First-principles data

crystal  symmetry  method  remark  formation energy from the elements [eV atom⁻¹]
InMnVH6  P312  HSE06  doubtful: it includes the strain energy of another functional's geometry  0.16
Hf3SSe5  P31m  SCAN  doubtful: it includes the strain energy of another functional's geometry  -1.54